DFT results

Within PBE, the (11-20) face of Al<sub>3</sub>AsIn<sub>2</sub>Sb<sub>4</sub> [R3m, no. 160] (4.4 Å thick film) is found to have a γ<sub>surf</sub> of 0.34 J/m².

A two-dimensional crystal of HfNbS<sub>4</sub> [P2/m, no. 10] (1L) was studied in PBE+D3(BJ), where its energy of cleavage equals 0.50 J/m².